N2O in Pnma, at 2 GPa; GLLB-SC; directional harmonic mean hole mass ⟨1/m_h*⟩⁻¹: 4.580 m_0
N2S7 in P-1; r2SCAN+D3(BJ); directional harmonic mean hole mass ⟨1/m_h*⟩⁻¹: 1.268 m_0